Calculated properties

- In3Ga2As2Bi3 (R3m, no. 160), in the unit cell of In3Ga2As2Sb3: HSE06 calculated E_g 0.00 eV
- In2B5N6P (R3m, no. 160), in the unit cell of Ga2B5N6P: HSE12s calculated E_g 0.00 eV